Q: What does one-shot HSE06 on r2SCAN+rVV10 orbitals and geometries give for a free-standing (110)-oriented film of polar orthorhombic HfO<sub>2</sub> (Pmn21, 5 cation layers thick) (indices for (a, b, c) = (3.4, 5.1, 3.8) Å, 2 H<sub>2</sub>O(ads) per 47 Å² on each side) (remark: this method missed its lab check; sensitive to the arrangement of H; the k-mesh can miss a band edge)?
A: The ionization energy from the bulk VBM at the surface with the higher vacuum level is 7.60 eV and the depth of the bulk valence band maximum below the lower of the two surface vacuum levels is 7.57 eV.

Q: What does optB88-vdW//r2SCAN+rVV10 give for the reaction Hf(NMe2)4 → Hf(NMe2)3* + NMe2* (Hf(NMe2)4 = tetrakis(dimethylamido)hafnium) at a full inhibitor layer of bis(dimethylamino)dimethylsilane (bound by SiMe2(NMe2)2 → SiC4H12N* + C2H6N*; 1.3 per nm²), less one molecule per cell, on bare C54-TiSi2(001) (1.57 nm² cell) (remark: not checked against measurements; the slab has a lower form)?
A: The transition-state level, with the zero of energy at the separated reactants is -2.66 eV, the activation barrier relative to the adsorbed state is 0.49 eV, the inhibitor-induced shift in transition-state energy (inhibited minus uninhibited surface, each at its best site) is 0.04 eV and the adsorbed-product state energy with respect to the isolated reactants is -3.00 eV.

Q: What does rev-vdW-DF2//r2SCAN+rVV10 give for the reaction Al* + F* + SiBr4(g) → AlBr* + SiFBr3(g) at a top Al atom (originally bonded to 3 O and 3 F) on fluorinated α-Al<sub>2</sub>O<sub>3</sub>(0001) with 15.3×10¹⁴ F/cm² (1.37 nm² surface cell) (remark: not checked against measurements)?
A: The reaction energy of the ligand's uptake is 0.92 eV.

Task: estimate the CCSD(T)//ωB97X-D3(BJ) result for the gas-phase EI fragmentation pathway GeCl<sub>3</sub>(NH<sub>2</sub>) + e⁻ → [GeCl<sub>3</sub>]⁺ + NH<sub>2</sub> + 2e⁻ (remark: not checked against measurements).
Answer: E<sub>th</sub> (thermochemical, 0 K) 12.09 eV

Q: What does DFT (LDA) give for AbA/BaB/AbA/BaB-stacked 4-layer WSe<sub>2</sub> (stacking notation starts at the bottom, capitals mark anions) (remark: not checked against measurements)?
A: The energy of the valence band top measured from the vacuum level above is -5.087 eV and the E<sub>C</sub> − E<sub>vac</sub>,top is -4.106 eV.

Q: What does DFT-r2SCAN give for an O atom (neighbours Zn at 1.94 Å (which has 4 O), Zn at 1.97 Å (4 O), In at 2.04 Å (4 O); 2.31 Å from the defect) at interstitial H (charge 0; as H on metal; nearest metals Zn at 1.7 Å, In at 2.3 Å, Zn at 2.5 Å, Ga at 2.6 Å and Ga at 3.2 Å) in amorphous In-Ga-Zn oxide (In:Ga:Zn = 1:3:6) (remark: a learned potential made the glass; the structure isn't a minimum in HSE06; this form is never the stable one in HSE06)?
A: The A<sub>iso</sub>(¹⁷O) is -50.0 MHz, the smallest-magnitude principal value of the ¹⁷O hyperfine tensor is -8.0 MHz, the intermediate-magnitude principal value of the ¹⁷O hyperfine tensor is -9.0 MHz and the ¹⁷O hyperfine principal value (largest in magnitude) is -131 MHz.

Q: What does r2SCAN+rVV10 give for polar orthorhombic (Pca21) HfO2 with Al on 6.25% of the cation sites, Si on 3.12% of the cation sites and compensating vacancies on 1.56% of the O sites (stress-free, one quasi-random Hf29Al2SiO63 cell) (remark: not checked against measurements)?
A: The average ion-clamped dielectric constant ε<sub>∞</sub> is 4.59.

Task: estimate the DFT-r2SCAN result for a carbon–carbon defect pair (C<sub>i</sub>–C<sub>i</sub>) in diamond cubic Si (charge -1, C2h symmetry, local vibrational mode: the highest of 5, shared by the defect's C and C).
Answer: ν<sub>harm</sub> 1150 cm^-1, harmonic frequency calculated in the 64-atom host supercell with one k-point 1166 cm^-1, ω<sub>harm</sub> (both defect ¹²C → ¹³C) 1110 cm^-1 and harmonic wavenumber for ²⁸Si → ³⁰Si substitution at a site 1.76 Å from the C atom of the defect 1147 cm^-1

Task: estimate the DFT-HSE06 result for oxygen vacancy with incorporated fluorine near the interface between amorphous HfO<sub>2</sub> and the amorphous InGaZn<sub>4</sub>O<sub>7</sub> beneath it (2.7 Å into the a-InGaZn<sub>4</sub>O<sub>7</sub> from interface 1) (remark: one site in one model; includes a wider rearrangement of the stack; a lower structure may be missing; not checked against measurements).
Answer: detachment energy of fluorine as a free atom when the Fermi level lies at the valence band edge of amorphous InGaZn<sub>4</sub>O<sub>7</sub> 2.01 eV, E<sub>bind</sub> of F (isolated-atom reference, positive = stable against loss of the atom), E<sub>F</sub> at mid-gap of amorphous InGaZn<sub>4</sub>O<sub>7</sub> 3.25 eV and binding energy of F relative to a free F atom (positive if bound), Fermi level at the CBM of amorphous InGaZn<sub>4</sub>O<sub>7</sub> 4.49 eV

Q: What does r2SCAN+rVV10 give for perovskite-type SrTiO<sub>3</sub> in which barium replaces 4 of the strontium atoms in 8 formula units (one quasi-random cell, (001) film at +3% biaxial strain, space group Ama2) (remark: not checked against measurements; for one orientation of the dopants)?
A: The average bond length at the Sr sites is 2.778 Å, the smallest nearest-neighbor distance around Sr is 2.632 Å, the effective CN of Sr atoms is 11.3, the maximum displacement of strontium atoms from their ideal sites is 0.21 Å, the average bond length at the Ba sites is 2.842 Å and the smallest nearest-neighbor distance around Ba is 2.714 Å.

Q: What does RPBE//rev-vdW-DF2 give for the reaction SiCH3* → CH3* + Si* on Si-terminated PtSi(011) (axes b < a < c)?
A: The activation barrier relative to the adsorbed reactant is 1.46 eV.

Q: What does LAK ΔSCF on r2SCAN geometries give for an Al atom (bonded to 7 Ti at 2.68 to 2.92 Å and 1 Hf at 2.75 Å; 3.8 Å from the defect's centre; 0.3 Å into the electrode from the electrode's outer plane) at Si on Hf's site (3.2 Å into the amorphous HfO2 from the electrode's outer plane) in a stack of amorphous HfO2 between Ti3AlC(001) electrodes (remark: atoms' shifts narrowly missed their lab check; one small model of the interface; the stack's own moments are left out; the frozen core made Al's shifts 12% off in test molecules)?
A: The Al 2p core-level shift relative to the mean binding energy inside the defect-free electrode is -0.71 eV.

Task: estimate the HSE06 on r2SCAN geometries result for an O atom (neighbours Ga at 1.86 Å (which has 5 O), Ga at 1.89 Å (6 O), In at 2.12 Å (5 O); 3.18 Å from the defect) at an O vacancy (charge +1; the missing O was bonded to 1 In and 2 Ga; nearest metals Ga at 2.0 Å, In at 2.1 Å, Ga at 2.6 Å, Ga at 2.9 Å and In at 3.6 Å) in amorphous In-Ga oxide (In:Ga = 2:1) (remark: a learned potential made the glass; the structure isn't a minimum in HSE06; it may ionize in a larger cell; this form is never the stable one in HSE06).
Answer: spin-up minus spin-down s-electron count in the atomic PAW sphere 0.008 electrons and spin-up minus spin-down p occupancy of the atom's PAW sphere 0.046 electrons

Task: estimate the rev-vdW-DF2 result for SiH<sub>4</sub>(ads) → SiH<sub>3</sub>(ads) + H(ads) on Ir(111) at a Si precoverage of 7.8 nm⁻² (surface cell area 1.03 nm²) (remark: not checked against measurements).
Answer: surface reaction energy ΔE, each adsorbate in its own cell -0.98 eV

Task: estimate the optB88-vdW//r2SCAN+rVV10 result for the reaction O-H* + Ru(tmm)(CO)3 → O-Ru(CO)3(tmm·H)* (Ru(tmm)(CO)3 = tricarbonyl(trimethylenemethane)ruthenium) at a full inhibitor layer of butanoic acid (bound by nPrCOOH + OH* → C4H7O2* + H2O; 3.4 per nm²), less one molecule per cell, on a-SiO<sub>2</sub> with an OH site density of 4.1 sites/nm² (1.45 nm² supercell) (remark: not checked against measurements; an unconfirmed saddle; one patch of a glass that a learned potential made; the slab has a lower form).
Answer: transition-state level, with the zero of energy at the separated reactants 0.16 eV, activation barrier relative to the adsorbed state 0.96 eV and inhibitor-induced shift in transition-state energy (inhibited minus uninhibited surface, each at its best site) 0.26 eV

Q: What does r2SCAN molecular dynamics give for one impact of a neutral 25 eV He atom on pristine W(100) (incident along the normal, on a line that passes 0.46 Å from W at the top and 1.80 Å from W 1.5 Å below the top, slab at 0 K) (remark: one trajectory, not a mean)?
A: The depth of the lowest point of the He trajectory below the topmost target atom (negative above it) is -0.85 Å, the r<sub>min</sub>(projectile–W) over the trajectory is 1.02 Å and the maximum W recoil energy in the slab is 1.39 eV.

Q: What does rev-vdW-DF2 give for MoOCl4 adsorbed on bare NiAl(110) (coverage 1.08 per nm², reacted: split into MoOCl3 (on Al and Ni) and Cl (on Al and Ni), 1 Mo-Cl bond opened) (remark: the same calculation in r2SCAN+rVV10 missed its lab check; other products may be lower)?
A: The reactive adsorption energy relative to the gas-phase molecule (negative = exothermic) is -3.20 eV.

Q: What does ωB97M-V/SMD//B3LYP-D4 give for the aqueous oxidation of the Si-Si bond of Si(GeH3)2(OH)-SiH3 (a cluster model of SiGe) by peracetic acid (3 further explicit waters, etchant at 1 mol/L, multistep oxidation) (remark: this method missed its lab check; the change with temperature is unreliable)?
A: The ΔG‡ at 80 °C (maximum rise in G from the reactants or any prior minimum) is 102.3 kJ/mol and the log10(k<sub>Eyring</sub>/s⁻¹) per bond at 80 °C with 1 mol/L etchant is -2.3.

Q: What does HSE06 (relaxed in HSE06) give for F on O's site in amorphous InGaZnO4 (cooled at 3 K/ps) (mean over sites) (remark: a learned potential made the glass; not checked against measurements)?
A: The reaction energy ΔE for V_O (charge 0) + ½F<sub>2</sub> → filled site (charge +1) with E<sub>F</sub> at the conduction band minimum (negative if favourable) is -4.31 eV and the reaction energy ΔE for V_O (charge +2) + ½F<sub>2</sub> → filled site (charge +1) with E<sub>F</sub> at the conduction band minimum (negative if favourable) is -4.66 eV.

Q: What does optB88-vdW//rev-vdW-DF2 give for the reaction Sc(CH3)Cp2* + H* → ScCp2* + CH4* on Al/Sc-terminated Al3Sc(111) (remark: the same calculation in rev-vdW-DF2 missed its lab check; the barrier may be far too high, as the path may not begin at the reactant's lowest pose)?
A: The transition-state energy relative to the separately adsorbed reactants is 1.36 eV.

Task: estimate the B2GP-PLYP-D3(BJ)//ωB97X-D3(BJ) result for the gas-phase dissociation Re(O)Me → ReO + CH3 (remark: not checked against measurements; a ground state's spin is unsure; lacks the spin-orbit correction).
Answer: BDE(0 K) 3.22 eV

Q: What does B2GP-PLYP-D3(BJ)//ωB97X-D3(BJ) give for the gas-phase DEA reaction e⁻ + PdS → Pd⁻ + S (remark: not checked against measurements)?
A: The E<sub>th</sub> (thermochemical, 0 K) is 2.27 eV.

Task: estimate the ωB97M-V/SMD//B3LYP-D4 with no outer waters result for aqueous [VOCl2(H2O)3] (distorted octahedral, doublet).
Answer: smallest V–Cl Wiberg bond index (WBI) 0.52, max. WBI(V–Cl) 0.53, Wiberg bond index (WBI) of the V–oxo bond 2.11, lowest V–OH2 Wiberg bond index 0.14 and WBI_max(V–OH₂) 0.32

Q: What does r2SCAN+rVV10 give for bis(ethylcyclopentadienyl)ruthenium adsorbed on a full inhibitor layer of (dimethylamino)trimethylsilane (bound by SiMe3(NMe2) + H* → SiC3H9* + C2H7N; 3.9 per nm²) on a-Ta<sub>2</sub>O<sub>5</sub> with an OH site density of 4.7 sites/nm² (1.27 nm² supercell) (remark: crowded by its periodic images; one patch of a glass that a learned potential made; the slab has a lower form)?
A: The minimum molecule–inhibitor H–H distance is 2.22 Å, the precursor Ru height above the top non-hydrogen atom of the undisturbed layer is 1.8 Å and the q<sub>Bader</sub> of the adsorbed molecule is 0.00 e.